Simulation summary

Ta3NbV2C6 [P3m1] | r2SCAN | volume per atom 10.4 A^3/atom
cesium bismuth bromide perovskite, ε_biax = -1.5% in the (0001) plane | rev-vdW-DF2 | total energy per atom referenced to zero strain 1.570 meV atom⁻¹ | mean biaxial stress (tension positive) -0.439 GPa
intermetallic Nb5Ag [Cmmm], -3% [100] uniaxial strain | HSEsol | N(E) within ~0.2 eV of EF 0.742 states/eV per atom
MgScRh4 [F-43m], on the lattice of MgLaRh4 | r2SCAN | electron-phonon mass enhancement parameter λ 0.781 | electron mean free path at 300 K 2.668 nm
Ge1 Mg1 S3 [R-3] | PBEsol | C13 44.49 GPa | C33 118.6 GPa | C44 29.25 GPa | ν_VRH 0.308 | longitudinal acoustic velocity (polycrystalline average) 5.974 km/s | vt (polycrystal) 3.145 km/s
Cd1 S1 Se1 Zn1 [P3m1] | MS-B86bl | volume per atom 24.6 A^3/atom
Ag1 S1 Se1 Y1 [P3m1], SL with (m, n) = (1, 1) | r2SCAN | volume per atom 24.7 A^3/atom
YScAu2Ge2 [P3m1], +1.6% biaxial strain in the (0001) plane, other dimensions held | r2SCAN (remark: doubtful: the average over energy may be far from the value at the Fermi level itself, and can even change the other way) | N(E) within ~0.2 eV of EF 0.284 states/eV per atom